Calculated properties

With harmonic transition-state theory on r²SCAN+rVV10//rev-vdW-DF2, we obtain for the reaction Al(N(CH3)2)(CH3)* → Al(CH3)* + N(CH3)2* on Mo(110) (remark: the same calculation in rev-vdW-DF2 missed its lab check on barriers) a lg(k_fwd/s⁻¹) at 200 °C of 9.1, a lg(k_fwd/s⁻¹) at 300 °C of 9.7, a lg(k_fwd/s⁻¹) at 400 °C of 10.1 and a log10 k_b (s⁻¹ per site, unit coverages) at 300 °C of 7.2.

Calculations on the surface reaction SiHN(C(CH3)(NCH3))(CH3)(ads) → Me-amd(ads) + SiH(ads) on NiSi2(111) (Si termination) (Me-amd: N,N'-dimethylacetamidinate) with harmonic transition-state theory on RPBE//rev-vdW-DF2 (remark: the barrier may be too low, as DFT didn't follow the whole path) yield a lg(k_fwd/s⁻¹) at 200 °C of 8.8, a lg(k_fwd/s⁻¹) at 300 °C of 9.7, a lg(k_fwd/s⁻¹) at 400 °C of 10.3 and a log10 k_b (s⁻¹ per site, unit coverages) at 300 °C of 7.9.

With harmonic transition-state theory on rev-vdW-DF2, we obtain for the loss of one H atom from adsorbed CH3CHCHC to the Al/Ir-terminated IrAl(110) surface, leaving CH2CHCHC* and H* (remark: this method missed its lab check on barriers) a lg(k_fwd/s⁻¹) at 200 °C of 8.1, a lg(k_fwd/s⁻¹) at 300 °C of 9.0, a lg(k_fwd/s⁻¹) at 400 °C of 9.7 and a log10 k_b (s⁻¹ per site, unit coverages) at 300 °C of 4.8.

With harmonic transition-state theory on RPBE//rev-vdW-DF2, we obtain for the reaction hfac* + H2O2* → Hhfac* + OOH* on Ir(111) (Hhfac: hexafluoroacetylacetone (enol), hfac: hexafluoroacetylacetonate) (remark: a lower minimum lies just before the saddle) a log10 of the site-normalized forward rate constant in s⁻¹ at unit coverages, 200 °C of 13.0, a log10 of the site-normalized forward rate constant in s⁻¹ at unit coverages, 300 °C of 13.1 and a log10 of the site-normalized forward rate constant in s⁻¹ at unit coverages, 400 °C of 13.1.

Calculations on the reaction SiHF2* → SiF2* + H* on Si-terminated tetragonal MoSi2(112) with harmonic transition-state theory on r²SCAN+rVV10//rev-vdW-DF2 (remark: the same calculation in rev-vdW-DF2 missed its lab check on barriers; no saddle, as the path falls straight to the products) yield a lg(k_fwd/s⁻¹) at 200 °C of 8.5, a lg(k_fwd/s⁻¹) at 300 °C of 9.1, a lg(k_fwd/s⁻¹) at 400 °C of 9.5 and a log10 k_b (s⁻¹ per site, unit coverages) at 300 °C of 7.0.

With harmonic transition-state theory on RPBE//rev-vdW-DF2, we obtain for WOI* → WO* + I* on the Si-terminated tetragonal WSi2(112) surface (remark: the surface itself rearranges) a lg(k_fwd/s⁻¹) at 200 °C of 6.3, a lg(k_fwd/s⁻¹) at 300 °C of 7.3, a lg(k_fwd/s⁻¹) at 400 °C of 8.1 and a log10 k_b (s⁻¹ per site, unit coverages) at 300 °C of 5.8.

With harmonic transition-state theory on r²SCAN+rVV10//rev-vdW-DF2, we obtain for *CH2CHCHCH2O → *CH2CHCCH2O + *H over Ru(10-11) (remark: the same calculation in rev-vdW-DF2 missed its lab check on barriers) a lg(k_fwd/s⁻¹) at 200 °C of 12.5, a lg(k_fwd/s⁻¹) at 300 °C of 12.6, a lg(k_fwd/s⁻¹) at 400 °C of 12.7 and a log10 k_b (s⁻¹ per site, unit coverages) at 300 °C of 7.2.

Calculations on c-[C(CHC)CHCHCHCH]* → CHCHCHC(CH)CHC* on Rh(111) with harmonic transition-state theory on optB88-vdW//rev-vdW-DF2 (remark: the same calculation in rev-vdW-DF2 missed its lab check on barriers) yield a lg(k_fwd/s⁻¹) at 200 °C of -0.1, a lg(k_fwd/s⁻¹) at 300 °C of 2.2, a lg(k_fwd/s⁻¹) at 400 °C of 3.8 and a decadic logarithm of the backward rate coefficient in s⁻¹ at 300 °C of 7.7.

With harmonic transition-state theory on optB88-vdW//rev-vdW-DF2, we obtain for the reaction TiBr3* → TiBr2* + Br* on Si/Ti-terminated C54-TiSi2(131) (axes a < b < c) (remark: the same calculation in rev-vdW-DF2 missed its lab check on barriers) a lg(k_fwd/s⁻¹) at 200 °C of 6.7, a lg(k_fwd/s⁻¹) at 300 °C of 7.7, a lg(k_fwd/s⁻¹) at 400 °C of 8.4 and a log10 k_b (s⁻¹ per site, unit coverages) at 300 °C of 5.8.

Calculations on the reaction Co(tmeda)Cl2* + Si* → Co(tmeda)Cl* + SiCl* on Co/Si-terminated CoSi(100) (tmeda: tetramethylethylenediamine) with harmonic transition-state theory on RPBE//rev-vdW-DF2 yield a log10 of the site-normalized forward rate constant in s⁻¹ at unit coverages, 200 °C of 9.6, a log10 of the site-normalized forward rate constant in s⁻¹ at unit coverages, 300 °C of 10.2, a log10 of the site-normalized forward rate constant in s⁻¹ at unit coverages, 400 °C of 10.6 and a log10 k_b (s⁻¹ per site, unit coverages) at 300 °C of 10.7.

With harmonic transition-state theory on RPBE//rev-vdW-DF2, we obtain for *CH2CH → *CH2C + *H over W(110) a lg(k_fwd/s⁻¹) at 200 °C of 7.3, a lg(k_fwd/s⁻¹) at 300 °C of 8.4, a lg(k_fwd/s⁻¹) at 400 °C of 9.2 and a log10 k_b (s⁻¹ per site, unit coverages) at 300 °C of 5.7.

Calculations on the reaction Al(N(CH3)2)(iPr-amd)* → Al(iPr-amd)* + N(CH3)2* on Al/Ni-terminated NiAl(110) (iPr-amd: N,N'-diisopropylacetamidinate) with harmonic transition-state theory on RPBE//rev-vdW-DF2 (remark: the saddle has no imaginary mode on a rigid slab; the saddle is mainly another motion than the bond's breaking) yield a lg(k_fwd/s⁻¹) at 200 °C of 2.9, a lg(k_fwd/s⁻¹) at 300 °C of 4.7, a lg(k_fwd/s⁻¹) at 400 °C of 6.0 and a log10 k_b (s⁻¹ per site, unit coverages) at 300 °C of 7.1.

Calculations on Al(Me-amd)(C2H5)* → Al(Me-amd)* + C2H5* on the Al/Co-terminated CoAl(110) surface (Me-amd: N,N'-dimethylacetamidinate) with harmonic transition-state theory on optB88-vdW//rev-vdW-DF2 (remark: the same calculation in rev-vdW-DF2 missed its lab check on barriers) yield a lg(k_fwd/s⁻¹) at 200 °C of 10.2, a lg(k_fwd/s⁻¹) at 300 °C of 10.8, a lg(k_fwd/s⁻¹) at 400 °C of 11.2 and a log10 k_b (s⁻¹ per site, unit coverages) at 300 °C of 8.8.

Calculations on dissociation of adsorbed SiCl3F into SiCl3* and F* on Si-terminated NbSi2(10-12) with harmonic transition-state theory on RPBE//rev-vdW-DF2 (remark: the saddle is mainly another motion than the bond's breaking; the reactant is unbound in this method, so this means little) yield a lg(k_fwd/s⁻¹) at 200 °C of 3.0, a lg(k_fwd/s⁻¹) at 300 °C of 4.5 and a lg(k_fwd/s⁻¹) at 400 °C of 5.6.

With harmonic transition-state theory on r²SCAN+rVV10//rev-vdW-DF2, we obtain for N(CH3)2 transfer from adsorbed AlH2(N(CH3)2) to the Al-terminated Al3Ti(110) surface (leaving adsorbed AlH2) (remark: the same calculation in rev-vdW-DF2 missed its lab check on barriers) a lg(k_fwd/s⁻¹) at 200 °C of 3.6, a lg(k_fwd/s⁻¹) at 300 °C of 5.3, a lg(k_fwd/s⁻¹) at 400 °C of 6.5, a log10 k_b (s⁻¹ per site, unit coverages) at 300 °C of 7.6 and a log10 of the reactive sticking probability at 300 °C of 0.0.

With harmonic transition-state theory on optB88-vdW//rev-vdW-DF2, we obtain for splitting of SiH2N(CH3)2* into N(CH3)2* + SiH2* on the mixed nickel/silicon-terminated NiSi(111) surface (remark: the same calculation in rev-vdW-DF2 missed its lab check on barriers) a lg(k_fwd/s⁻¹) at 200 °C of 6.8, a lg(k_fwd/s⁻¹) at 300 °C of 7.9, a lg(k_fwd/s⁻¹) at 400 °C of 8.7 and a log10 k_b (s⁻¹ per site, unit coverages) at 300 °C of 6.2.

With harmonic transition-state theory on rev-vdW-DF2, we obtain for the OSiO* → SiO* + O* step on the Al-terminated γ-TiAl(110) slab (remark: this method missed its lab check on barriers) a lg(k_fwd/s⁻¹) at 200 °C of 9.4, a lg(k_fwd/s⁻¹) at 300 °C of 10.0, a lg(k_fwd/s⁻¹) at 400 °C of 10.4 and a log10 k_b (s⁻¹ per site, unit coverages) at 300 °C of 6.1.

Calculations on the reaction Rh(CH3)F5* → RhF5* + CH3* on Al/Rh-terminated RhAl(110) with harmonic transition-state theory on rev-vdW-DF2 (remark: this method missed its lab check on barriers; the barrier may be far too high, as the path may not begin at the reactant's lowest pose; only an estimate, as no saddle converged) yield a lg(k_fwd/s⁻¹) at 200 °C of 7.4, a lg(k_fwd/s⁻¹) at 300 °C of 8.2, a lg(k_fwd/s⁻¹) at 400 °C of 8.8 and a log10 k_b (s⁻¹ per site, unit coverages) at 300 °C of -3.6.

With harmonic transition-state theory on optB88-vdW//rev-vdW-DF2, we obtain for the surface reaction Mo(OH)Cl(ads) → MoCl(ads) + OH(ads) on Mo/N-terminated β-Mo2N(001) (remark: the same calculation in rev-vdW-DF2 missed its lab check on barriers) a lg(k_fwd/s⁻¹) at 200 °C of 2.0, a lg(k_fwd/s⁻¹) at 300 °C of 4.1, a lg(k_fwd/s⁻¹) at 400 °C of 5.5 and a log10 k_b (s⁻¹ per site, unit coverages) at 300 °C of 9.8.